First-principles data

As measured, TiSi (Pnma) has a band gap of 0 eV (metallic, no gap). With PBEsol+DMFT, we obtain for TiSi (P4/mmm) a theoretical band-gap energy of 0.00 eV.

Calculations on Ti₂Ga₃N₅ (Imm2) with DFT (PBEsol) yield a minimum optical phonon frequency ω_min at the Γ point (imaginary modes negative) of 106.2 1/cm.